DFT results

According to r²SCAN, Cu divacancy in Cu (Fm-3m) (remark: not checked against measurements) has a migration activation volume of -0.8 Å3, a harmonic transition state theory (hTST) attempt frequency of 41 THz and an imaginary mode frequency at the transition state (absolute value) of 1.6 THz.
According to scalar-relativistic r²SCAN, an isolated pair of neutral W and Pt atoms (lowest electronic state found, head-on collision, by centre-of-mass energy) (remark: not checked against measurements) has a distance of closest approach at 300 eV of 0.998 Å, a distance of closest approach at 1000 eV of 0.769 Å and a distance of closest approach at 3000 eV of 0.584 Å.
According to r²SCAN, wurtzite GaN co-doped with Ca (16.7% of cation sites) and Ti (16.7% of cation sites) ((0001) film, biaxial strain ε = -2%, one Ga32Ca8Ti8N48 quasirandom cell, no domain walls) (remark: not checked against measurements) has an elastic stiffness constant C11 of 276 GPa, an elastic stiffness constant C12 of 139 GPa, an elastic stiffness constant C13 of 115 GPa, an elastic stiffness constant C33 of 274 GPa and an elastic stiffness constant C44 of 60 GPa.
At the rev-vdW-DF2 level, N2/MoSi2(110) (tetragonal phase, Mo/Si-terminated) shows a change in zero-point vibrational energy (ZPVE) upon adsorption of 0.06 eV, a net charge of the adsorbed species by Bader analysis of -0.31 e, an adsorption-induced work function shift Δφ for a surface area of 1.25 nm² per adsorbate of 0.20 eV and a highest harmonic wavenumber of the adsorbate of 2108 cm⁻¹.
At the rev-vdW-DF2//r²SCAN+rVV10 level, the reaction MoF6 → MoF5* + F* (dissociative adsorption) on adsorbate-free Co(0001) (surface cell area 0.84 nm²) (remark: r2SCAN+rVV10 missed its lab check on barriers; a higher saddle may lie on the way; the saddle covers only a later part of the step) shows an Ea from the start of the path of -0.09 eV, a transition-state energy relative to the separated reactants of -1.00 eV, a reverse barrier of 0.28 eV and an overall activation energy, largest rise from any state to a later one of 0.30 eV.
At the r²SCAN-D4//PBE0-D3(BJ) level, the gas-phase reaction P(OiPr)3 + H2O → P(OH)(OiPr)2 + iPrOH (remark: not checked against measurements) shows a ΔH_rxn at 298 K of 9.8 kJ mol⁻¹.
According to HISS, the complex formed by La on the Hf site and an O vacancy defect in monoclinic HfO2 (#14) (O site with Hf coordination number 3 and average bond distance 2.08 Å, supercell moment 0 μB for charge +1, 1 μB for charge 0) (remark: the host also self-traps holes; such values missed their lab check) has a spectral width of the emission at T = 0 K (h⁺ capture, initial q = 0) of 0.53 eV.
At the PBEsol on HSE06 geometries level, an oxygen divacancy in sinoite (Si2N2O) (charge -1, spin 1/2, about Cs symmetry, nucleus: Si with 1 O at 1.64 Å and 3 N at 1.72 to 1.73 Å, 3.07 Å from the atom with the most spin, mean of 2 alike) shows an integrated spin magnetization in the atom's Voronoi volume of 0.013 electrons.
According to r²SCAN+rVV10, the clean GaAs(110) surface with an adsorbed Ag_4 cluster (most stable isomer lying flat on the surface) (remark: the flat form isn't level) has a d_min(Ag-Ag) in the cluster of 2.69 Å, a shortest distance to a surface Ga atom of 2.55 Å, a sum of the Bader charges of the cluster atoms of 0.20 e, a Hirshfeld-partitioned net spin moment on the supported cluster of 0.0 μB and a cluster adhesion energy referenced to the unrelaxed gas-phase cluster in its supported shape (positive means bound) of 4.99 eV.
At the r²SCAN level, an O atom (bonded to 2 In and 1 Ga; 2.38 Å from the defect) at interstitial H (charge -1; as H on metal; nearest metals In at 1.8 Å, In at 2.0 Å, Ga at 2.8 Å, In at 3.0 Å and In at 3.6 Å) in amorphous In-Ga-O with In:Ga = 1:2 (remark: such values missed their lab check; a learned potential made the glass; usually not the lowest form at this charge; includes a lasting rearrangement of the glass) shows a C_Q(¹⁷O) of 6.65 MHz and an EFG tensor asymmetry of 0.20.
At the DD-PBE0 on HSE06 geometries level, Mn on the Zn site in B4 ZnO (charge +2, spin 3/2, about Cs symmetry, nucleus: Zn with 4 O at 1.93 to 2.04 Å, 3.33 Å from the atom with the most spin, mean of 2 alike) (remark: the isotropic part lacks core polarization) shows an isotropic part of the zinc-67 hyperfine coupling of 2.31 MHz and a ⁶⁷Zn anisotropic hyperfine constant b (A∥ = a + 2b) of 0.34 MHz.
According to ωB97X-D3(BJ), gaseous Mo(OSi(OSiH3)3)(CH3)F4 has an electric dipole moment of 1.69 D.